{"compound": "Al2Pd3", "space_group": "I4/mmm", "system": "neutral Al vacancy, 25-atom cell", "method": "r2SCAN meta-GGA", "density of states within about 0.4 eV of the Fermi energy [states/eV per atom]": 0.354}
{"compound": "YSc", "space_group": "P-6m2", "method": "DFT (PBEsol)", "a [Å]": 3.447, "c [Å]": 5.316, "theoretical density [g/cm3]": 4.064, "mean NN distance [Å]": 3.321, "shortest interatomic distance d_min [Å]": 3.321}
{"compound": "CoNi2Si6", "space_group": "Immm", "method": "DFT (PBEsol)", "average volume per atom [A^3/atom]": 12.7}
{"compound": "Ga₆N₅P", "space_group": "No. 156", "method": "GFN1-xTB (tight binding)", "G_VRH [GPa]": 41.64, "Young's modulus (Voigt–Reuss–Hill average) [GPa]": 107.4, "C11 [GPa]": 143.1, "C12 [GPa]": 56.02, "C13 [GPa]": 48.47, "C33 [GPa]": 175.7}
{"compound": "CdZnSSe", "space_group": "Pmm2", "system": "Ag substituting for Cd, 1 in 8", "method": "DFT (PBE)", "substitutional energy [eV]": 1.72}
{"compound": "w-boron nitride", "system": "neutral Li interstitial, biaxially strained by +1.5% in the (0001) plane, supercell of 48 atoms, boron-rich", "method": "MS2", "remark": "doubtful: it includes the strain energy of another functional's geometry", "formation energy [eV]": 7.74}
{"compound": "(1 1 0) B2 AlSc surface", "system": "21.3 Å thin film", "method": "WC", "remark": "doubtful: it includes the strain energy of another functional's geometry", "surface formation energy [J m-2]": 1.43}
{"compound": "SnGe₉Si₂", "space_group": "No. 156", "system": "Bi incorporated on the Sn sublattice, 1 of 4 replaced", "method": "DFT (PBEsol)", "a [Å]": 4.027, "c [Å]": 20.02, "mean distance between the dopant and its 4 nearest neighbours [Å]": 2.702, "relative change in volume per atom [%]": 0.685}
{"compound": "low cristobalite (silica)", "system": "neutral vacant Si site, 24-site supercell", "method": "DFT (PBEsol)", "net spin magnetic moment per cell [Bohr magnetons]": 4, "largest local magnetic moment (spin contribution) [Bohr magnetons]": 0.723}
{"compound": "(112̄0) CaSrF₄ surface", "space_group": "No. 166", "system": "5.9 Å thin film", "method": "DFT (PBEsol)", "surface formation energy [J m-2]": 0.61}
{"compound": "Mo₂W₂S₅Se₃", "space_group": "No. 8", "method": "PET-MAD-S 1.6+D3(BJ) (machine-learned potential)", "ΔH_f [eV atom⁻¹]": -0.91}
{"compound": "Ag₂SrSi₂", "space_group": "No. 139", "system": "Sn incorporated on the Si sublattice, 1 of 10 replaced", "method": "PET-OMAD-S (machine-learned potential)", "substitutional energy [eV]": 0.06}
{"compound": "CsCl-type CuY", "system": "La incorporated on the Y sublattice, x_La = 6.25%", "method": "DFT (PBEsol)", "density of states within about 0.4 eV of the Fermi energy [states/eV per atom]": 0.731}
{"compound": "HfZrO4", "space_group": "Pmmn", "system": "(010) surface, 7.2 Å film", "method": "DFT (PBEsol)", "electron affinity (EA) [eV]": 2.37}
{"compound": "(1 0 0) TiZrSr₂O₆ surface", "space_group": "No. 87", "system": "5.7 Å thin film", "method": "vdW-DF-C09", "calculated lowest direct bandgap [eV]": 3.546}
{"compound": "neodymium aluminate perovskite", "space_group": "No. 167", "method": "r2SCAN+rVV10", "net magnetic moment μ [Bohr magnetons per atom]": 0.60}
{"compound": "delta-molybdenum mononitride", "space_group": "No. 186", "system": "neutral vacant N site (site 2 of 2), 32-site supercell", "method": "DFT (PBEsol)", "average outward relaxation of the first-neighbor shell around the defect [Å]": 0.030, "largest host-atom relaxation distance [Å]": 0.103}
{"compound": "gadolinium oxide", "system": "slab cut parallel to the (0001) plane, ≈12-Å-thick layer", "method": "WC", "largest local magnetic moment (spin contribution) [Bohr magnetons]": 6.882}
{"compound": "Cd₂Ca₂SbAsI₂", "space_group": "No. 42", "method": "PBE+D3(BJ)", "remark": "doubtful", "harmonic average of the effective mass of holes over crystal directions [m0]": 1.865}
{"compound": "(1 0 0) zirconium titanate surface", "space_group": "No. 51", "system": "7.8 Å thin film", "method": "DFT-LDA", "VBM depth below vacuum [eV]": 7.01}
{"compound": "TiZr₂HfSi₈", "space_group": "No. 8", "method": "r2SCAN meta-GGA", "a [Å]": 14.48, "b-axis length [Å]": 3.641, "c [Å]": 7.279}
{"compound": "Al₂PbS₄", "space_group": "No. 66", "system": "neutral H interstitial, 28-atom simulation cell, with respect to the elemental phases", "method": "DFT (PBE)", "remark": "doubtful: it includes the strain energy of another functional's geometry", "formation energy [eV]": 2.01}
{"compound": "NiIn2", "space_group": "I4/mcm", "method": "SevenNet-l3i5 (machine-learned potential)", "remark": "without LO-TO splitting", "highest phonon wavenumber at q = 0 (without LO–TO splitting) [cm-1]": 192}
{"compound": "SnGe₃", "space_group": "No. 156", "method": "PET-OMAD-S (machine-learned potential)", "average volume per atom [A^3/atom]": 25.7}
{"compound": "GaAlN₂", "space_group": "No. 123", "method": "DFT (PBEsol)", "static dielectric constant ε_0": 30.5}
{"compound": "Ta2NbC3", "space_group": "P-3m1", "system": "neutral Nb-on-Ta antisite, 24-atom cell, from the pure elements", "method": "PET-OMat-S (machine-learned potential)", "formation energy [eV]": 0.23}
{"compound": "ZrHfSiGeO₈", "space_group": "No. 82", "method": "DFT (PBE)", "average volume per atom [A^3/atom]": 10.4}
{"compound": "Pt8Ge3Si5", "space_group": "Pm", "system": "neutral Ge vacancy (next to 1 Ge, 6 Pt and 1 Si), 32-atom cell, from the pure elements", "method": "MACE-MPA-0 (machine-learned potential)", "formation energy [eV]": 0.74}
{"compound": "ZnMg₂O₃", "space_group": "No. 36", "method": "DFT (PBE)", "ΔH_f [eV atom⁻¹]": -2.26}
{"compound": "(112̄0) In₃PAs₂ surface", "space_group": "No. 156", "system": "6.5 Å thin film", "method": "DFT (PBE)", "electron affinity (EA) [eV]": 4.42}
{"compound": "(1 1 0) Ti₂ZrN₃ surface", "space_group": "No. 139", "system": "4.4 Å thin film", "method": "DFT-LDA", "density of states within about 0.2 eV of the Fermi energy [states/eV per atom]": 0.493}
{"compound": "B1 scandium nitride", "system": "neutral vacant Sc site, 32-site supercell", "method": "DFT (PBE)", "largest local magnetic moment (spin contribution) [Bohr magnetons]": 0.098}